Si2CN4 (Aea2, No. 41), Sb dopant on a Si site (Sb(Si)) / HSE06 hybrid DFT (remark: a charge may not be stable; the host's gap may be too narrow; this method missed its lab check) / donor level (1+/0) above Ev 2.13 eV / donor level (1+/0) below Ec 3.69 eV / acceptor level (0/1-) above Ev 2.14 eV / acceptor level (0/1-) below Ec 3.67 eV
Al7BN8 (Cm), As on Al's site, an ordered alloy, on the 4b site with 4 N neighbours at a mean 1.90 Å / G₀W₀@r²SCAN + r²SCAN relaxation energies (remark: the host's gap may be too narrow; not converged with the cell's size; not checked against measurements) / transition level (0/2-) above Ev 4.62 eV
1T-ZrS2 (monolayer, free-standing), defect: F adatom / HSE06 hybrid DFT (remark: depends on the cell's size; the defect holds the carrier little better than the perfect sheet does; the same atoms are lower as another defect; such values missed their lab check) / double donor level (2+/1+) above Ev -0.45 eV / double donor level (2+/1+) below Ec 2.50 eV / defect level ε(+2/+1) with respect to the vacuum level -7.56 eV
c-Si, H interstitial (H(i)) / HSE06 hybrid DFT / transition level (1+/1-) above Ev 0.80 eV / transition level (1+/1-) below Ec 0.34 eV
2H-MoTe2 (P63/mmc, No. 194), As dopant on a Mo site (As(Mo)) / r²SCAN+rVV10 with HSE06 band edges (remark: a charge may not be stable; this method missed its lab check) / double acceptor level (1-/2-) above Ev 1.09 eV / double acceptor level (1-/2-) below Ec 0.10 eV
ordered Ge0.25Si0.75 (P-4m2, No. 115), Li dopant on a Ge site (Li(Ge)), alloy with ordered site occupancies / HSE06 hybrid DFT (remark: this method missed its lab check) / donor level (1+/0) above Ev 0.17 eV / donor level (1+/0) below Ec 0.75 eV
4H-SiC, Ca dopant on a C site (Ca(C)), substitutional site 2b, coordination number 4 with Si ligands, mean bond length at the site 1.88 Å / r²SCAN with HSE06 band edges (remark: a charge may not be stable; the host's gap may be too narrow) / double acceptor level (1-/2-) above Ev 3.12 eV / double acceptor level (1-/2-) below Ec 0.01 eV
monoclinic HfO2, N–Ti defect pair (N(i)–Ti(Hf)), charge-state-specific ground-state geometry / HSE06 hybrid DFT (remark: not checked against measurements) / double donor level (2+/1+) above Ev 1.92 eV / pressure coefficient of the (+2/+1) transition level relative to the valence band maximum -15 meV/GPa / pressure coefficient of the depth of the (+2/+1) charge transition level below the conduction band edge 15 meV/GPa
intralayer interstitial C in free-standing monolayer WS2 (2H phase) / HSE06 hybrid DFT (remark: the same atoms are lower as another defect; one charge is never the lowest in HSE06 (negative U); such values missed their lab check) / double donor level (2+/1+) above Ev 0.35 eV / double donor level (2+/1+) below Ec 2.01 eV / defect level ε(+2/+1) with respect to the vacuum level -5.76 eV / donor level (1+/0) above Ev -0.03 eV / donor level (1+/0) below Ec 2.39 eV / defect level ε(+1/0) with respect to the vacuum level -6.14 eV
an extra In atom in porous organosilicate glass (SiCOH) with two methyl groups to three Si, mean over cells' lowest sites / PBEsol on r²SCAN geometries (remark: not checked against measurements; the glass is a bond-switching model) / donor level (1+/0) above Ev 4.06 eV
A-La2O3, Ru dopant on a La site (Ru(La)) / HSE06 hybrid DFT (remark: less sure for a partly filled d or f shell; r2SCAN misplaces the host's 4f levels; the host's gap may be too narrow) / triple donor level (3+/2+) above Ev 0.80 eV / triple donor level (3+/2+) below Ec 4.47 eV / transition level (2+/0) above Ev 2.05 eV / transition level (2+/0) below Ec 3.23 eV / acceptor level (0/1-) above Ev 3.07 eV / acceptor level (0/1-) below Ec 2.20 eV
As substitutional at the Se site of freestanding single-layer InSe / HSE06 hybrid DFT (remark: such values missed their lab check) / acceptor level (0/1-) above Ev 1.09 eV / acceptor level (0/1-) below Ec 1.17 eV / defect level ε(0/-1) with respect to the vacuum level -5.34 eV